First-principles data

ωB97M-V/SMD//B3LYP-D4 run on second transition state in the aqueous cleavage of the Si-N bond of Si(NH2)2F-NHSiH3 (a cluster model of silicon nitride) by water (helped by NH4⁺), 3 further explicit waters, etchant at 1 mol/L, associative path; at this point: H transfer finished: Si-N Wiberg bond order (bond to the leaving group) = 0.78, intrinsic atomic orbital charge on the central Si = 1.81 e, intrinsic atomic orbital charge on the leaving N = -1.18 e
ωB97M-V/SMD//B3LYP-D4 run on Si-H bond breaking in SiH₃-H (etchant: HF, solvent: water), with 3 extra explicit water molecules and 1 M etchant, via an associative route (remark: this method missed its lab check; in ωB97M-V/SMD it lies below a neighboring minimum, so is no barrier from that side) finished: Gibbs energy of the first transition state relative to the separated reactants (Si-F forms and 2 H transfers, 25 °C) = 82.3 kJ/mol, Gibbs energy of the second transition state relative to the separated reactants (Si-H breaks and H transfer, 25 °C) = 76.0 kJ/mol